First-principles data

Task: estimate the r²SCAN+rVV10//rev-vdW-DF2 result for BHN(C(CH₃)(NCH₃))(CH₃)/Ru(10-11) (remark: the same calculation in rev-vdW-DF2 missed its lab check; some starts fell apart, so it may be short-lived).
Answer: formation energy referenced to gas-phase BH₃, NH₃, CH₄ and H₂ -0.15 eV

Q: What does r²SCAN+rVV10//rev-vdW-DF2 give for Ni(CH3NC(CH3)NCH2)(Me-amd) adsorbed on Al-terminated NiAl(100) (Me-amd: N,N'-dimethylacetamidinate) (remark: the same calculation in rev-vdW-DF2 missed its lab check; some starts fell apart, so it may be short-lived)?
A: The formation energy ΔEf with respect to solid nickel and gaseous CH₄, NH₃ and H₂ is 5.03 eV.

Task: estimate the optB88-vdW//rev-vdW-DF2 result for CH3CH2CH adsorbed on Si/Ti-terminated Ti5Si3(0001) (remark: the same calculation in rev-vdW-DF2 missed its lab check; the program warned about an electronic state).
Answer: formation energy ΔEf with respect to gaseous CH₄ and H₂ 0.95 eV

Task: estimate the r²SCAN+rVV10//rev-vdW-DF2 result for Mo((CH3)3CN)2 adsorbed on Si-terminated Mo5Si3(110) (remark: the same calculation in rev-vdW-DF2 missed its lab check).
Answer: formation energy ΔEf with respect to solid molybdenum and gaseous CH₄, NH₃ and H₂ 5.02 eV